Crystal	Space group	System	Theory	Remark	Result
Y<sub>3</sub>PbC (yttrium lead carbide)	Pm-3m, no. 221	Sb-for-Pb substitution, 1 in 8	GGA-PBEsol	-	density of states within about 0.4 eV of the Fermi level 0.442 states/eV per atom
Sr-Mg-Pt compound SrMg<sub>2</sub>Pt	R3m, no. 160	-	r²SCAN+SOC	doubtful: it includes the strain energy of another functional's geometry	energy of formation -0.52 eV per atom
BaIr2Sn2	Fddd	-	PET-OMAD-S (machine-learned potential)	without LO-TO splitting	top optical phonon 230 cm⁻¹
Pd4Cd3Ag2	Immm	-	GGA-PBEsol	-	energy of formation -0.24 eV per atom
Cu-Au-Li compound CuAuLi<sub>8</sub>	I4<sub>1</sub>/a, no. 88	-	r²SCAN	-	energy of formation -0.13 eV per atom
W<sub>3</sub>NbS<sub>6</sub>Se<sub>2</sub>	Imm2, no. 44	neutral W vacancy (next to 3 S and 3 Se), 24-atom cell, from the pure elements	rev-vdW-DF2	doubtful: it includes the strain energy of another functional's geometry	defect formation energy 4.93 eV
V<sub>2</sub>MnBaLi<sub>2</sub>O<sub>8</sub>	P-3, no. 147	neutral Li self-interstitial, 42-atom cell	r²SCAN+rVV10	-	net spin moment of the cell 16 μB; largest spin moment on one atom 4.329 μB
Zr5MoRh4	P4/mmm	(110) surface, 9.3 Å film	r²SCAN	-	work function 3.94 eV
Ag<sub>4</sub>TeO<sub>4</sub>S	P2<sub>1</sub>3, no. 198	Mn-for-Ag substitution (6-fold site), 1 in 16	MS1	doubtful: it includes the strain energy of another functional's geometry	substitution energy -0.75 eV
aluminium vanadate (AlVO<sub>4</sub>)	C2/m, no. 12	(001)-oriented surface, 6.0 Å film	HSE06	-	theoretical band gap 3.94 eV
Ti-Ni-Cu compound Ti<sub>2</sub>Ni<sub>3</sub>Cu	P-3m1, no. 164	-	EAM (force field)	-	volume 13.4 Å³ per atom
Ti4Mo3	R-3m	(10-11) surface, 11.3 Å film	HSEsol	doubtful: it includes the strain energy of another functional's geometry	surface energy 2.56 J/m²
Nb2Rh2AsP	P21/m	-	r²SCAN	-	energy of formation -0.83 eV per atom
RhSrO<sub>6</sub>I	P312, no. 149	neutral interstitial F, 27-atom cell	r²SCAN+rVV10	-	net spin moment of the cell 1 μB; largest spin moment on one atom 0.199 μB
Ta2WGe3Si3	C2	(001) surface, 19.8 Å film	HSE06	doubtful: it includes the strain energy of another functional's geometry	surface energy 2.07 J/m²
HfTa<sub>5</sub>N<sub>6</sub> (hafnium tantalum nitride)	P-3m1, no. 164	B-for-N substitution (site 3 of 3), 1 in 24	GGA-PBEsol	-	density of states within about 0.4 eV of the Fermi level 0.324 states/eV per atom
L12 Pt<sub>3</sub>Cr (111) surface	Pm-3m, no. 221	4.5 Å film	PBEsol+DMFT	-	theoretical band gap 0.00 eV
Mo2Ir5Pt	Amm2	Nb substituting for Mo (site 2 of 2), 1 in 8	r²SCAN	-	substitution energy -1.39 eV
CdPb<sub>2</sub>SeTe<sub>2</sub> (110) surface	C2/m, no. 12	4.2 Å film	GGA-PBEsol	-	electron affinity 3.41 eV
Sn2Mo2S5Se3	Cm	-	r²SCAN+D3(BJ)-ATM	-	energy of formation -0.51 eV per atom
SrCrNiP2	I-4m2	-	GGA-PBEsol	without LO-TO splitting	top optical phonon 423 cm⁻¹
Ti-Pd compound Ti<sub>3</sub>Pd<sub>5</sub>	P4/mmm, no. 123	Y-for-Pd substitution (next to 5 Pd and 5 Ti), 1 in 20	r²SCAN	-	density of states within about 0.4 eV of the Fermi level 0.737 states/eV per atom
Cu2HgI4	P-42m	neutral H interstitial, 28-atom cell	r²SCAN+D3(BJ)-ATM	-	net spin moment of the cell 1 μB; largest spin moment on one atom 0.199 μB
dimanganese arsenide (Mn<sub>2</sub>As)	-	(110)-oriented film, about 8 Å thick, with Cu for the outermost Mn	HSE06	-	net moment 1.20 μB per atom